First-principles data

| Compound | Symmetry | Functional | Result |
|---|---|---|---|
| Y-Mn-Fe compound Y3Mn2Fe7 | No. 166 | r2SCAN meta-GGA | V/N 16.4 Å³/atom |
| SmIr2Si2 | I4/mmm | r2SCAN meta-GGA | mean Sm Bader volume 17.0 Å3; mean Ir Bader volume 21.3 Å3; mean Si Bader volume 12.1 Å3 |
| NaBaPdH3 | P63/mmc | r2SCAN meta-GGA | principal EFG component Vzz at the Na site -0.116 ×10²¹ V/m²; η of the EFG at Na 0.00; unsigned quadrupole coupling constant (QCC) of Na 0.292 MHz; Na NQR frequency ν_NQR (highest line) 0.146 MHz; principal EFG component Vzz at the Ba site 11.0 ×10²¹ V/m²; η of the EFG at Ba 0.00 |
| barium rhodium gold oxide (Ba6RhAu2O) | No. 14 | r2SCAN meta-GGA | plasma frequency 1.76 eV; rms band velocity at the Fermi level 2.47 ×10⁵ m/s; ρλ 42.1 ×10⁻¹⁶ Ω m²; minimum plasma frequency 1.64 eV; maximum plasma frequency 1.90 eV; ρλ along the most favorable axis 37.5 ×10⁻¹⁶ Ω m² |
| Zr-Rh-In compound ZrRh5In4 | No. 123 | r2SCAN meta-GGA | computed band-gap energy 0.00 eV |
| Ba2La2MgTi3O12 | R-3m | HSE06 hybrid DFT | computed band-gap energy 3.93 eV |
| indium chromium telluride (InCrTe2) | No. 164 | r2SCAN+rVV10 | V/N 27.5 Å³/atom |
| Ir-Ga compound Ir5Ga3 | No. 65 | r2SCAN meta-GGA | Fermi-level density of states g(EF) in the presence of SOC 0.67 per eV per atom |